Simulation summary

crystal	symmetry	case	method	result
tetragonal RbBa4Zr4N8F	P4/nmm	-	hybrid DFT (HSE06)	calculated direct band gap 0.48 eV
triclinic GaAl(H2S)BrCl5·H2O	P1	-	r²SCAN+rVV10	calculated band gap E_g 4.5 eV
triclinic B2P2O7F2	P-1	-	DFT (r2SCAN)	density 2.80 g/cm3; E_compound − E_competing phases 25 meV atom⁻¹; cohesive energy per atom 5.68 eV per atom
cubic VFeSb	-	-	DFT (r2SCAN)	formation enthalpy -0.1 eV per atom
Pb8S11	C2	-	hybrid DFT (HSE06)	calculated band gap E_g 1.2 eV
tetragonal Ti-Cu compound TiCu3	P4/nmm	-	DFT (r2SCAN)	incompressibility 150 GPa
tetragonal Mg-Hg-Ga compound Mg5Hg2Ga(2 1 1)	I4/mcm	-	DFT (r2SCAN)	γ_surf 0.7 J/m2
orthorhombic CsRbLuGaO4	Pca2_1	-	r²SCANh	formation enthalpy -2.4 eV per atom
orthorhombic Ca2SnTeO7	Imma	-	hybrid DFT (HSE06)	calculated band gap E_g 4.0 eV
Ir4BeSi2	Pnma	-	DFT (PBEsol)	density 15.78 g/cm3; E_compound − E_competing phases 32 meV atom⁻¹; density of states at the Fermi level 0.21 per eV per atom
rhombohedral K2Na2ScIn3O8	R-3m	-	DFT (r2SCAN)	density 5.03 g/cm3; E_compound − E_competing phases 22 meV atom⁻¹; cohesive energy per atom 4.50 eV per atom
Ge2Te3	C2	-	hybrid DFT (HSE06)	calculated direct band gap 1.49 eV
AgSi2As3	Imm2	-	HSE06+D3	volume per atom 21 Å³/atom
Hf3ON	Fddd	(013) surface	DFT (PBEsol)	work function 3.0 eV
monoclinic Ge2As2S7	P2_1/c	-	DFT (r2SCAN)	net magnetic moment μ 0.0 Bohr magnetons per atom
CsCl-type YCu	-	-	r²SCAN+rVV10, from the optical spectrum	free-carrier plasma frequency ω_p 5.40 eV
cubic Ti-Ni-Zn compound TiNiZn2	F-43m	-	DFT (r2SCAN)	formation enthalpy -0.3 eV per atom
Ag4Cd3Zn	P4/mmm	-	DFT (r2SCAN)	shear modulus μ 21 GPa; E 58 GPa
LiInGaGeAs	R3m	-	r²SCAN+rVV10	shear modulus μ 41 GPa; E 100 GPa
orthorhombic Ag-Au-In compound Ag3Au3In(1 0 0)	Ama2	-	DFT (r2SCAN)	work function 4.6 eV
monoclinic CaVO(AsO4)	P2_1	-	hybrid DFT (HSE06)	calculated band gap E_g 2.2 eV
Na5Cr3O6	R-3m	-	DFT (r2SCAN)	net magnetic moment μ 0.0 Bohr magnetons per atom
monoclinic potassium indium bromide KInBr2	P2_1/m	gap: HSE06, wavelength: 589, thickness: 500	an independent-particle absorption spectrum (r²SCAN+rVV10, shifted to HSE06's gap)	calculated blueshift of the optical absorption onset from the electronic band gap 0.00 eV; optical birefringence at 589 nm 0.836
K5CaGeO4(PO4)	P21	-	hybrid DFT (HSE06)	volume per atom 17 Å³/atom